Computed values

LDA run on pyrite-type tin dioxide, point defect Mn_Sn, site fraction 1/16 finished: net spin magnetization integrated over the cell = 3 μB, highest spin moment of any atom = 2.963 μB
PBEsol run on Bi2 Ca1 Mn2 (space group P3̄m1, no. 164), point defect Ga_Mn, site fraction 1/12 (remark: doubtful: the moment doesn't fit the electron count, so bands are partly filled on this k-mesh) finished: net spin magnetization integrated over the cell = 5.618 μB, highest spin moment of any atom = 4.043 μB
PBEsol run on C4 Cr1 Nb2 Zr1(112̄0) (space group R3m, no. 160), film 7.9 angstroms in thickness finished: electron work function = 3.76 eV
r²SCAN run on MAX-phase Ti₂GaC(101̄0), film 13.2 angstroms in thickness finished: electron work function = 3.82 eV
r²SCAN run on Bi2 Pt1 Sr6 (space group P6̄2m, no. 189), point defect V_Sr⁰ (11-fold site), periodic cell with 27 atoms finished: density of electronic states g(E) within roughly 0.4 eV on either side of the Fermi level = 0.579 states/eV per atom
r²SCAN+D3(BJ) run on CdI2-type titanium ditelluride, point defect Zr_Ti, site fraction 1/9 finished: density of electronic states g(E) within roughly 0.4 eV on either side of the Fermi level = 0.446 states/eV per atom
r²SCAN+D3(BJ) run on Hf1 S6 Sn1 Ti1 (space group Cm, no. 8) finished: calculated band-gap energy = 0.81 eV
r²SCAN+SOC run on Au1 Ca2 Sr1 (space group P4/mmm, no. 123), point defect V_Sr⁰, 32-atom supercell, elemental reference states finished: defect formation enthalpy ΔHf = 0.45 eV